Computed values

crystal, space group, functional, result
Ca6Ga2NF, Fm-3m, r²SCAN, ⟨V_Bader⟩(Ca) 15.4 Å3; ⟨V_Bader⟩(Ga) 51.4 Å3; ⟨V_Bader⟩(N) 18.2 Å3; ⟨V_Bader⟩(F) 14.6 Å3
orthorhombic Rh6Be5As, Cmmm, r²SCAN, ε2 at 0.5 eV excluding the intraband (Drude) term 25; ε2 at 0.75 eV excluding the intraband (Drude) term 18; ε2 at 1 eV excluding the intraband (Drude) term 15; ε2 at 1.25 eV excluding the intraband (Drude) term 13; ε2 at 1.5 eV excluding the intraband (Drude) term 12; ε2 at 2 eV excluding the intraband (Drude) term 13
tetragonal HfCo2RuB, P4/mmm, r²SCAN, ε2 at 0.5 eV excluding the intraband (Drude) term 22; ε2 at 0.75 eV excluding the intraband (Drude) term 19; ε2 at 1 eV excluding the intraband (Drude) term 22; ε2 at 1.25 eV excluding the intraband (Drude) term 19; ε2 at 1.5 eV excluding the intraband (Drude) term 19; ε2 at 2 eV excluding the intraband (Drude) term 21
hexagonal Ce3MgAlS7, P6_3, r²SCAN, conduction-band density-of-states effective mass 15 m₀; effective density of states for electrons at T = 300 K 1.5e+21 cm^-3; spacing of the two lowest conduction bands in the spin channel of the CBM 0.00 eV; absolute energy difference between the majority- and minority-spin conduction band edges 0.56 eV; density-of-states mass md* for holes 35 m₀; effective valence band density of states (300 K) 5.3e+21 cm^-3
monoclinic Fe3PtAs4, Pm, r²SCAN, saturation magnetization 0.21 T; spin polarization ratio at the Fermi level -6 %
triclinic Rb2CaSi4O10, P-1, r²SCAN, ΔE_hull 0.0 meV/atom; cohesive energy per atom 5.94 eV atom⁻¹; volumetric mass density 2.95 g/cm^3
monoclinic Na5ClF4, C2/m, r²SCAN, formation energy from the elements -2.72 eV atom⁻¹
hexagonal BaAlSi, P6_3/mmc, r²SCAN, formation energy from the elements -0.47 eV atom⁻¹
rhombohedral Ta2O3(SeO4)2, R-3m, r²SCAN+rVV10, electron effective mass m* 0.77 m₀
Ba2LaF8, I4/mmm, r²SCAN, Curie temperature (Tc) 51 K; MFA critical temperature Tc 71 K; asymptotic Curie temperature 71 K; magnon band width 134 meV
orthorhombic BaZnGa, Imm2, r²SCAN, small-sphere absorption in water over the 400–700 nm range 14 μm²/μm³; small-sphere absorption in water over the 700–1350 nm range 5.0 μm²/μm³
Zr2RuGe2, C2/m, r²SCAN, g(EF) 0.36 per eV per atom